* BaGaB4O8(OH)·H2O [P-1]: r²SCAN mean Bader charge on barium atoms 1.71 e, mean Bader charge on gallium atoms 2.03 e, mean Bader charge on hydrogen atoms 0.63 e, mean Bader charge on boron atoms 2.42 e, mean Bader charge on oxygen atoms -1.53 e
* RhSeBr [C2/m]: r2SCAN with spin–orbit coupling VB spin splitting 0.00 meV, coefficient α of the SOC-induced valence-band spin splitting 0.00 eV Å, magnitude of the conduction-band spin splitting 0.00 meV, spin-splitting strength α in the conduction band 0.00 eV Å
* GaBiTeO6 [P-31c]: r²SCAN energy separation between the two highest valence bands 1.10 eV
* Ba3AsAt2 [C2/m]: r2SCAN+rVV10 Ba 5p PDOS per atom integrated over occupied states 5.9, occupied Ba 5p band centre relative to E_F -14.94 eV, As 4s PDOS per atom integrated over occupied states 1.8, occupied As 4s band centre relative to E_F -10.23 eV, As 4p PDOS per atom integrated over occupied states 5.0, occupied As 4p band centre relative to E_F -2.31 eV
* RbCs4Br5 [Immm]: r2SCAN+rVV10 bulk-to-shear modulus ratio 2.40, longitudinal sound velocity v_L 2.43 km/s, S-wave velocity V_S 1.26 km/s, average speed of sound 1.41 km/s, Debye temperature T_D 117 K, κ_min 0.22 W m-1 K-1
* Bi2Rh2VY [Pmn21]: r²SCAN hole mass along the a-axis 0.55 mₑ, c-axis hole effective mass 0.92 mₑ, m_h* along b 15 mₑ
* CrBaCl4 [C2/m]: r2SCAN+U+rVV10 net magnetic moment μ 0.00 μB per atom
* Rh2S3 (rhodium(III) sulfide) [Pbcn]: r²SCAN electron effective mass along a 0.82 mₑ, electron effective mass along the c axis 1.1 mₑ, electron effective mass m_e* along the b direction 4.1 mₑ
* PdNi6O8 [Fm-3m]: r2SCAN+U cell volume per atom 9.8 Å³/atom
* VKCs2Br6 [Fm-3m]: HSE magnitude of the largest V magnetic moment within atomic spheres 1.83 Bohr magnetons
* Sc2SrS3 [P-3m1]: r²SCAN optical absorption per unit volume of a small spherical particle in water between 400 and 700 nm 34 μm²/μm³, optical absorption per unit volume of a small spherical particle in water between 700 and 1350 nm 13 μm²/μm³
* ThWO7Te [P21/c]: r²SCAN bulk-to-shear modulus ratio 2.28, longitudinal sound velocity v_L 4.47 km/s, S-wave velocity V_S 2.35 km/s, average speed of sound 2.63 km/s, Debye temperature T_D 328 K, κ_min 0.90 W m-1 K-1
* GaAu2Mg3Ca2 [Cm]: r²SCAN formation energy from the elements -0.55 eV per atom
* LaAu2Zn2 [P4/nmm]: r²SCAN formation energy from the elements -0.61 eV per atom
* GaCu4Ge [Imma]: r²SCAN Cu 3d PDOS at E_F (states/eV/Cu atom) 0.069, Ga 4s PDOS at E_F (states/eV/Ga atom) 0.045, Ga 4p PDOS at E_F (states/eV/Ga atom) 0.26, Ge 4s PDOS at E_F (states/eV/Ge atom) 0.046, Ge 4p PDOS at E_F (states/eV/Ge atom) 0.29
* AuSr2P [P21/m]: r2SCAN+rVV10 B_0 48 GPa
* La4PdO7 [C2/m]: r²SCAN elastic modulus c44 40.0 GPa, elastic modulus c55 57.3 GPa, elastic modulus c66 82.1 GPa, elastic modulus c15 -6.3 GPa, elastic modulus c25 -6.6 GPa, elastic modulus c35 20.0 GPa
* Ba4SbBr3 [P2/c]: r2SCAN+rVV10 plasma energy 2.93 eV, root-mean-square Fermi velocity 5.16 ×10⁵ m/s, interconnect figure of merit ρλ 30.9 ×10⁻¹⁶ Ω m², minimum plasma frequency 2.55 eV, ħω_p (max) 3.31 eV, electrical resistivity times electron mean free path (ρ·λ) for transport along the best axis 25.3 ×10⁻¹⁶ Ω m²
* Mn2ScTaO6 [P21/c]: r2SCAN+U electron effective mass m_e* at 9° from c 0.96 mₑ, m_n* at 9° to the bc-plane normal 1.2 mₑ, electron effective mass m_e* along the b direction 1.4 mₑ
* NbSi [P213]: r²SCAN Re ε_r at 633 nm wavelength 3.8, ε″(633 nm) 23
* SnPu2Rb2Se6 [C2/m]: r2SCAN+rVV10 magnitude of m_s(Pu) with SOC 4.61 Bohr magnetons, total m_s (with SOC) 9.72 μB per formula unit
* Ta2O5 (tantalum pentoxide) [C2/m]: r²SCAN band gap pressure coefficient -110 meV/GPa, calculated band-gap deformation potential dE_g/d ln V 1.94 eV, calculated a_V (lowest direct gap) 2.03 eV, K 17.7 GPa
* NbZrO4 [P21/c]: HSE magnitude of the largest Nb magnetic moment within atomic spheres 0.47 Bohr magnetons
* V2WCr [F-43m]: r²SCAN shortest V–Cr bond length 2.59 Å, nearest-neighbour V–V distance 2.59 Å, shortest V–W bond length 2.59 Å